Simulation summary

Within LAK, hexagonal WO3 [P6/mmm] (remark: doubtful: it includes the strain energy of another functional's geometry) is found to have a ΔEf of -2.3 eV per atom. Experiment gives WO3 (P21/c) a formation enthalpy of -201.45 kcal/mol (298 K, yellow form).
orthorhombic Ge6 Nb1 W2 [#21] was studied in PBEsol, where its ΔEf equals -0.1 eV per atom.
hexagonal Br1 P1 Rb4 [#187] was studied in PBE+D3(BJ), where its ΔEf equals -0.7 eV per atom.
Within PBE, tetragonal O6 Pb1 Sr2 Zr1 [#123] is found to have a ΔEf of -2.4 eV per atom.
monoclinic ordered Hg0.25Mg0.75S0.75Te0.25 [#8] was studied in SevenNet-l3i5 (machine-learned potential), where its ΔEf equals -1.0 eV per atom.
Within PBEsol, monoclinic Al6 C2 Sc1 Te2 [#6] is found to have a ΔEf of 0.0 eV per atom.
Within r2SCAN, orthorhombic Co1 Mn1 Ni6 [#25] (remark: doubtful: it includes the strain energy of another functional's geometry) is found to have a ΔEf of -0.1 eV per atom.
monoclinic ordered HgS0.5Se0.5 [#8] was studied in PBEsol, where its ΔEf equals -0.2 eV per atom.
Within r2SCAN+rVV10, orthorhombic C7 Ta6 V1 [#71] is found to have a ΔEf of -0.7 eV per atom.
Within r2SCAN+rVV10, trigonal ordered W0.5Mo0.5SSe [#156] (remark: doubtful: it includes the strain energy of another functional's geometry) is found to have a ΔEf of -0.8 eV per atom.
Within MACE-MPA-0 (machine-learned potential), hexagonal Al3 C6 Ta4 [#194] is found to have a ΔEf of -0.4 eV per atom.
Within LDA, rhombohedral Au1 In1 N2 [#166] (remark: doubtful: it includes the strain energy of another functional's geometry) is found to have a ΔEf of 0.6 eV per atom.